First-principles data

compound & space group & case & functional & result \\
\hline
monoclinic BaNCSCl & P21/m & (010) face, 9.1 Å film & MACE-MPA-0 (machine-learned potential) & surface energy 0.30 J/m2 \\
trigonal InGaSb2 & P3m1 & (11-20) face, 8.9 Å film & DFT-PBE & electron affinity 3.77 eV \\
cubic HfTe2 & Fd-3m & (001) face, 8.4 Å film & DFT-PBEsol & work function 5.00 eV \\
monoclinic SnSi4 & Cm & - & DFT-PBE & calculated widest gap near the Fermi level 0.360 eV; calculated gap between filled and empty levels 0.360 eV \\